| Compound | Case | Method | Remark | Initial-state ΔBE(O 1s) vs. the O mean in the defect-free film [eV] |
|---|---|---|---|---|
| low-density a-InGaZnO$_{4}$ model with ρ = 5.24 g·cm⁻³ | O atom (neighbours Ga at 1.86 Å (which has 4 O), Zn at 1.99 Å (5 O), Zn at 2.06 Å (5 O), In at 2.34 Å (6 O)), pristine, quenched model 5 | DFT-r2SCAN | not checked against measurements; a learned potential made the glass | 0.05 |